Computed values

kesterite Cu2ZnSiTe4, temperature: 600, bands: hse06, doping: 19 | Boltzmann transport with scattering in proportion to the density of states (r2SCAN's bands fitted to HSE06's, with spin-orbit coupling) | Seebeck coefficient α at 600 K for 10¹⁹ cm⁻³ electron doping with relaxation time τ ∝ 1/DOS: -245 uV/K | thermoelectric power for 10¹⁹ holes/cm³ at 600 K in the DOS scattering model: 273 uV/K
As2TeSe2 [#12], temperature: 600, bands: hse06, doping: 19 | Boltzmann transport with scattering in proportion to the density of states (r2SCAN's bands fitted to HSE06's, with spin-orbit coupling) | Seebeck coefficient α at 600 K for 10¹⁹ cm⁻³ electron doping with relaxation time τ ∝ 1/DOS: -240 uV/K | thermoelectric power for 10¹⁹ holes/cm³ at 600 K in the DOS scattering model: 311 uV/K
RhSbTe [#198], temperature: 600, bands: hse06, doping: 19 | Boltzmann transport with scattering in proportion to the density of states (r2SCAN's bands fitted to HSE06's, with spin-orbit coupling) | Seebeck coefficient α at 600 K for 10¹⁹ cm⁻³ electron doping with relaxation time τ ∝ 1/DOS: -441 uV/K | thermoelectric power for 10¹⁹ holes/cm³ at 600 K in the DOS scattering model: 374 uV/K
HfSnO4 [#13], temperature: 600, bands: hse06, doping: 19 | Boltzmann transport with scattering in proportion to the density of states (r2SCAN's bands fitted to HSE06's, with spin-orbit coupling) | Seebeck coefficient α at 600 K for 10¹⁹ cm⁻³ electron doping with relaxation time τ ∝ 1/DOS: -240 uV/K | thermoelectric power for 10¹⁹ holes/cm³ at 600 K in the DOS scattering model: 547 uV/K
MgGeP2 [#122], temperature: 600, bands: hse06, doping: 19 | Boltzmann transport with scattering in proportion to the density of states (r2SCAN's bands fitted to HSE06's, with spin-orbit coupling) | Seebeck coefficient α at 600 K for 10¹⁹ cm⁻³ electron doping with relaxation time τ ∝ 1/DOS: -239 uV/K | thermoelectric power for 10¹⁹ holes/cm³ at 600 K in the DOS scattering model: 246 uV/K
MgHgCd2Te4 [I-42m], temperature: 600, bands: hse06, doping: 19 | Boltzmann transport with scattering in proportion to the density of states (r2SCAN's bands fitted to HSE06's, with spin-orbit coupling) | Seebeck coefficient α at 600 K for 10¹⁹ cm⁻³ electron doping with relaxation time τ ∝ 1/DOS: -83 uV/K | thermoelectric power for 10¹⁹ holes/cm³ at 600 K in the DOS scattering model: 317 uV/K
Ga2SiTe [#122], temperature: 600, bands: hse06, doping: 19 | Boltzmann transport with scattering in proportion to the density of states (r2SCAN's bands fitted to HSE06's, with spin-orbit coupling) | Seebeck coefficient α at 600 K for 10¹⁹ cm⁻³ electron doping with relaxation time τ ∝ 1/DOS: -357 uV/K | thermoelectric power for 10¹⁹ holes/cm³ at 600 K in the DOS scattering model: 222 uV/K
ordered ZnSe0.75S0.25 [#160], temperature: 600, bands: hse06, doping: 19 | Boltzmann transport with scattering in proportion to the density of states (r2SCAN's bands fitted to HSE06's, with spin-orbit coupling) | Seebeck coefficient α at 600 K for 10¹⁹ cm⁻³ electron doping with relaxation time τ ∝ 1/DOS: -118 uV/K | thermoelectric power for 10¹⁹ holes/cm³ at 600 K in the DOS scattering model: 271 uV/K
pyrite-type CdSe2, temperature: 600, bands: hse06, doping: 19 | Boltzmann transport with scattering in proportion to the density of states (r2SCAN's bands fitted to HSE06's, with spin-orbit coupling) | Seebeck coefficient α at 600 K for 10¹⁹ cm⁻³ electron doping with relaxation time τ ∝ 1/DOS: -408 uV/K | thermoelectric power for 10¹⁹ holes/cm³ at 600 K in the DOS scattering model: 369 uV/K
ZnGeAsP [#24], temperature: 600, bands: hse06, doping: 19 | Boltzmann transport with scattering in proportion to the density of states (r2SCAN's bands fitted to HSE06's, with spin-orbit coupling) | Seebeck coefficient α at 600 K for 10¹⁹ cm⁻³ electron doping with relaxation time τ ∝ 1/DOS: -243 uV/K | thermoelectric power for 10¹⁹ holes/cm³ at 600 K in the DOS scattering model: 274 uV/K
Al2SnTe [#122], temperature: 600, bands: hse06, doping: 19 | Boltzmann transport with scattering in proportion to the density of states (r2SCAN's bands fitted to HSE06's, with spin-orbit coupling) | Seebeck coefficient α at 600 K for 10¹⁹ cm⁻³ electron doping with relaxation time τ ∝ 1/DOS: -349 uV/K | thermoelectric power for 10¹⁹ holes/cm³ at 600 K in the DOS scattering model: 305 uV/K
CdAlSbTe [R3m], temperature: 600, bands: hse06, doping: 19 | Boltzmann transport with scattering in proportion to the density of states (r2SCAN's bands fitted to HSE06's, with spin-orbit coupling) | Seebeck coefficient α at 600 K for 10¹⁹ cm⁻³ electron doping with relaxation time τ ∝ 1/DOS: -72 uV/K | thermoelectric power for 10¹⁹ holes/cm³ at 600 K in the DOS scattering model: 202 uV/K
ottemannite Sn2S3, temperature: 600, bands: hse06, doping: 19 | Boltzmann transport with scattering in proportion to the density of states (r2SCAN's bands fitted to HSE06's, with spin-orbit coupling) | Seebeck coefficient α at 600 K for 10¹⁹ cm⁻³ electron doping with relaxation time τ ∝ 1/DOS: -445 uV/K | thermoelectric power for 10¹⁹ holes/cm³ at 600 K in the DOS scattering model: 378 uV/K
Rb3Ag3P2 [R-3m], temperature: 600, doping: 19 | scattering in proportion to the density of states in r2SCAN with spin-orbit coupling | Seebeck coefficient α at 600 K for 10¹⁹ cm⁻³ electron doping with relaxation time τ ∝ 1/DOS: -226 uV/K | thermoelectric power for 10¹⁹ holes/cm³ at 600 K in the DOS scattering model: 428 uV/K
Mg2Ge2As3P [#5], temperature: 600, bands: hse06, doping: 19 | Boltzmann transport with scattering in proportion to the density of states (r2SCAN's bands fitted to HSE06's, with spin-orbit coupling) | Seebeck coefficient α at 600 K for 10¹⁹ cm⁻³ electron doping with relaxation time τ ∝ 1/DOS: -162 uV/K | thermoelectric power for 10¹⁹ holes/cm³ at 600 K in the DOS scattering model: 217 uV/K
Sb2Te2S [#166], temperature: 600, bands: hse06, doping: 19 | Boltzmann transport with scattering in proportion to the density of states (r2SCAN's bands fitted to HSE06's, with spin-orbit coupling) | Seebeck coefficient α at 600 K for 10¹⁹ cm⁻³ electron doping with relaxation time τ ∝ 1/DOS: -205 uV/K | thermoelectric power for 10¹⁹ holes/cm³ at 600 K in the DOS scattering model: 126 uV/K